Simulation summary

[r2SCAN+rVV10] polar orthorhombic (Pca21) ZrO2, (101) film at +2% biaxial strain, uniform polarization reversal with the polar and spacer layers swapping roles: volume per cation site (at the transition state) = 34.46 Å³, calculated band gap (at the transition state) = 4.54 eV
[r2SCAN+rVV10] zinc blende AlN with Be on 8.33% of the cation sites and Ge on 8.33% of the cation sites, stress-free, one quasi-random Al40Be4Ge4N48 cell: volume per cation site = 20.46 Å³
[r2SCAN+rVV10] As-substituted zinc blende Al₀.₆₇Sc₀.₃₃N (4.17% of anion sites), stress-free, Al₃₂Sc₁₆N₄₆As₂ SQS supercell, one configuration: volume per cation site = 24.02 Å³
[r2SCAN+rVV10] wurtzite-type GaN with chromium substituted on 25% of the cation sites, stress-free, Ga₃₆Cr₁₂N₄₈ SQS supercell, one configuration (remark: an electronic state is unsure): volume per cation site = 22.75 Å³, c/a ratio = 1.616, mean internal parameter u = 0.3785, net spin moment of the cell (from a start with parallel spins) = 36 μB